DFT results

Q: What does DFT (r2SCAN) give for Na diffusing interstitially in HfC [Fm3̄m, #225]?
A: The Bader charge on Na at the saddle point is 0.70 e, the μ(Na) at the transition state is 0 μ_B, the defect relaxation volume in the saddle-point configuration is 19.3 Å3, the shortest Na-C interatomic distance at the saddle point is 1.99 angstrom and the shortest Na-Hf interatomic distance at the saddle point is 2.13 angstrom.

Task: estimate the DFT (r2SCAN) result for Na migration by the vacancy mechanism in PtAl2 [Fm-3m] (on Al's site, paired with a vacancy of Al).
Answer: Bader charge of Na in the lowest-energy configuration 0.78 e, magnetic moment of Na in the lowest-energy state 0 μ_B, relaxation volume Ω_rel of the lowest-energy state 2.4 Å3, shortest Na-Pt distance in the lowest-energy state 2.62 angstrom and shortest Na-Al distance in the lowest-energy state 3.04 angstrom

Q: What does DFT (r2SCAN) give for an extra Na atom in amorphous HfO2 (charge +1, mean over cells) (remark: a learned potential made the glass)?
A: The q_Bader(Na) at the migration saddle is 0.85 e, the N↑ − N↓ at the saddle point of migration is 0.0 μ_B, the distance from Na to its nearest atom at the transition state of migration is 2.06 angstrom and the E_strain(TS) of the amorphous host, migration is 2.12 eV.

Task: estimate the DFT (r2SCAN) result for Na on Ti's site in TiC [Fm-3m].
Answer: QTAIM atomic charge q(Na) 0.79 e, μ(Na) 0 μ_B, defect relaxation volume 5.1 Å3 and minimum Na-C distance 2.28 angstrom

Task: estimate the DFT (r2SCAN) result for vacancy-assisted Na migration in Ti₃SiC₂ [P6₃/mmc, #194] (on the Si sublattice, in a pair with one Si vacancy).
Answer: Bader charge on Na at the saddle point 0.67 e, μ(Na) at the transition state 0.1 μ_B, defect relaxation volume in the saddle-point configuration 10.5 Å3, shortest Na-Ti interatomic distance at the saddle point 2.78 angstrom, shortest Na-Si interatomic distance at the saddle point 2.96 angstrom and shortest Na-C interatomic distance at the saddle point 3.58 angstrom

Q: What does DFT (r2SCAN) give for Na diffusing interstitially in MoC [P6̄m2, #187]?
A: The Bader charge of Na in the lowest-energy configuration is 0.66 e, the magnetic moment of Na in the lowest-energy state is 0 μ_B, the relaxation volume Ω_rel of the lowest-energy state is 14.0 Å3, the shortest Na-C distance in the lowest-energy state is 1.92 angstrom and the shortest Na-Mo distance in the lowest-energy state is 2.31 angstrom.

Task: estimate the r2SCAN (VASP) result for the Na interstitial at the (6,2) double Shockley stacking fault on the (0001) plane in SiC [P6₃mc, #186] (4H stacking, Zhdanov indices ordered towards the Si face, total charge +1 e).
Answer: net Bader charge of Na on the most stable site near the fault center 0.7 e and d_min(Na-C) at the lowest-energy site near mid-fault 1.986 angstrom

Task: estimate the DFT (r2SCAN) result for a single interstitial Na atom in a-HfSiO₄ (q = +1, ensemble mean over amorphous models, lowest-energy site in each) (remark: a learned potential made the glass).
Answer: Bader effective charge of Na, positive for electron loss 0.91 e and total magnetic moment 0.0 μ_B